First-principles data

gas-phase reaction Ga(tBu)3 + NH3 → Ga(tBu)2(NH2) + isobutane by PBE0-D3(BJ) => size of the imaginary frequency along the reaction coordinate at the transition state 1511 1/cm, N···H separation in the TS structure for the bond undergoing scission 1.320 Å, Ga···C separation in the TS structure for the bond undergoing scission 2.388 Å, RTS(C-H) for bond formation 1.433 Å, RTS(Ga-N) for bond formation 2.001 Å
gas-phase reaction HfCp(NMe2)3 + NH3 → HfCp(NH2)(NMe2)2 + HNMe2 by PBE0-D3(BJ) => size of the imaginary frequency along the reaction coordinate at the transition state 1141 1/cm, N···H separation in the TS structure for the bond undergoing scission 1.254 Å, Hf···N separation in the TS structure for the bond undergoing scission 2.340 Å, RTS(N-H) for bond formation 1.314 Å, RTS(Hf-N) for bond formation 2.339 Å
gas-phase reaction Zr(OiPr)4 → ZrH(OiPr)3 + Me2CO by ωB97M-V => size of the imaginary frequency along the reaction coordinate at the transition state 112 1/cm, C···H separation in the TS structure for the bond undergoing scission 2.134 Å, Zr···O separation in the TS structure for the bond undergoing scission 2.344 Å, RTS(Zr-H) for bond formation 1.935 Å
gas-phase reaction InH2(hmds) → InH + SiMe3(NHSiMe3), hmds: bis(trimethylsilyl)amido by PBE0-D3(BJ) => size of the imaginary frequency along the reaction coordinate at the transition state 1293 1/cm, In···H separation in the TS structure for the bond undergoing scission 1.744 Å, In···N separation in the TS structure for the bond undergoing scission 2.319 Å, RTS(N-H) for bond formation 1.647 Å